First-principles data

ZnGa₃ [P6̄m2] (cell parameters taken from ZnAl₃) was studied in BEEF-vdW, where its basal-plane ρλ equals 5.230 10⁻¹⁶ Ω m² and its bulk resistivity × MFP, c direction equals 7.092 10⁻¹⁶ Ω m². Within PBEsol, Pd [Fm-3m] (-0.75% biaxial strain in the (111) plane) is found to have a basal-plane ρλ of 3.795 10⁻¹⁶ Ω m², a bulk resistivity × MFP, c direction of 4.397 10⁻¹⁶ Ω m², a ΔE vs. the undeformed cell of 1.492 meV/atom and a mean in-plane stress σ_∥ (positive = tensile) of -2.380 GPa.